Calculated properties

Q: What does RPBE give for an adsorbed ruthenium cluster of 6 atoms on clean TiN(100) (lowest form found, unreacted with the surface) (remark: the same calculation in r2SCAN+rVV10 missed its lab check)?
A: The binding energy per atom relative to isolated adatoms (positive = bound) is 1.12 eV, the energy required to detach a single atom from the cluster onto the bare surface as an isolated adatom is 1.15 eV, the formation energy per atom relative to the bulk metal is 1.71 eV, the mean adsorption energy per atom relative to free atoms (positive = exothermic) is 4.26 eV, the E_frag (4 + 2 atoms, fragments adsorbed) is 2.35 eV and the E_frag (3 + 3 atoms, fragments adsorbed) is 2.49 eV.